formula; symmetry; method; elastic Debye temperature [K]
Ba2SH2; I4/mmm; N12; 212.6